Crystal & Space group & System & Functional & Total energy minus that of the Cm configuration in which 71% of pairs are unlike [meV per atom] \\
\hline
AgCdGaTe3 & Cm & Cm order with 57% unlike pairs & DFT-r2SCAN & 2.519 \\